* rhombohedral HfBiTe (R-3m, rhombohedral): rev-vdW-DF2 volume per atom 29 A^3/atom
* tetragonal Ba<sub>2</sub>AgIn<sub>3</sub>Sn<sub>4</sub> (P-4m2, tetragonal), neutral Ag<sub>In</sub> (5-fold site), 30-site supercell: r2SCAN meta-GGA average outward relaxation of the first-neighbor shell around the defect -0.121 angstrom, maximum host-atom displacement 0.154 angstrom
* tetragonal Au<sub>8</sub>AgZn<sub>5</sub> (I-4, tetragonal), In<sub>Zn</sub> (site 1 of 2), on 1 of 10 sublattice sites: DFT (PBEsol) D(E) averaged from about 0.4 eV below to about 0.4 eV above E<sub>F</sub> 0.280 states/eV per atom
* tetragonal Cu<sub>6</sub>TaVTe<sub>8</sub> (P-4m2, tetragonal), neutral Ta<sub>Te</sub> (next to 3 Cu and 1 Ta), 32-atom supercell, elemental reference states: MS1 (remark: doubtful: it includes the strain energy of another functional's geometry) formation energy E<sub>f</sub> 5.3 eV
* orthorhombic LiBi<sub>3</sub>O<sub>4</sub>At<sub>2</sub> (Amm2, orthorhombic): r2SCAN meta-GGA effective mass of electrons 0.37 m_e
* tetragonal CeRh<sub>2</sub>Ge<sub>2</sub> (I4/mmm, tetragonal), (100) surface plane, film 4.1 angstroms in thickness: HISS (remark: doubtful) E<sub>vac</sub> − E<sub>F</sub> 4.3 eV
* monoclinic CaH<sub>2</sub>PbO<sub>2</sub>Br<sub>2</sub> (Cm, monoclinic), (010) surface plane, film 5.8 angstroms in thickness: r2SCAN meta-GGA z<sub>max</sub> − z<sub>min</sub> of the slab's atomic positions 7.486 angstrom, smallest interatomic separation 0.961 angstrom
* rhombohedral GaBiTe<sub>2</sub> (R-3m, rhombohedral): PET-MAD-S 1.6 (machine-learned potential) volume per atom 31 A^3/atom
* tetragonal ordered BaPbHf<sub>1.5</sub>Zr<sub>0.5</sub>O<sub>6</sub> (P-4m2, tetragonal): HSE06 hybrid DFT effective mass of electrons 0.37 m_e
* orthorhombic ordered Cd<sub>0.5</sub>Zn<sub>0.5</sub>S (Pmc2<sub>1</sub>, orthorhombic), (010) surface plane, film 13.8 angstroms in thickness: r2SCAN+D3(BJ) calculated band gap 2.2 eV
* monoclinic CoNiInSb (P2<sub>1</sub>, monoclinic), (100) surface plane, film 9.7 angstroms in thickness: HSE12s calculated band gap 0.0 eV
* tetragonal NiAgIn<sub>4</sub> (P4/mmm, tetragonal): vdW-DF3-opt2 D(E) averaged from about 0.4 eV below to about 0.4 eV above E<sub>F</sub> 0.418 states/eV per atom